Simulation summary

r²SCAN predicts that a Zn atom (bonded to 4 O; 3.03 Å from the defect) at an O vacancy (charge +2; the missing O was bonded to 3 Ga and 1 Zn; nearest metals Ga at 2.4 Å, Ga at 2.4 Å, Ga at 2.5 Å, Zn at 2.7 Å and Zn at 3.0 Å) in amorphous Ga-Zn oxide (Ga:Zn = 2:1) (remark: such values missed their lab check; a learned potential made the glass; includes a lasting rearrangement of the glass) has a quadrupole coupling C_Q of ⁶⁷Zn of 19.7 MHz and a field-gradient asymmetry η of 0.33. LAK on r2SCAN geometries predicts that a Zn atom (bonded to 4 O; to 5 O without the defect; 2.60 Å from the defect) at interstitial H (charge +1; as a hydroxyl; nearest metals In at 2.5 Å, In at 2.6 Å, Zn at 2.6 Å, In at 2.7 Å and Zn at 2.7 Å) in amorphous In-Ga-Zn oxide (In:Ga:Zn = 5:1:3) (remark: such values missed their lab check; a learned potential made the glass) has a quadrupole coupling C_Q of ⁶⁷Zn of 12.8 MHz.